DFT results

4H-silicon carbide, point defect W_C, 4H, neutral W_C(h), relaxed off-center, W_i–V_C-like, isotropic average by r2SCAN + T-matrix and Boltzmann transport (remark: this method missed its lab check) => defect concentration for a 10% reduction in lattice thermal conductivity at 300 K 7e+17 cm^-3, defect concentration for a 50% reduction in lattice thermal conductivity at 300 K 1.7e+19 cm^-3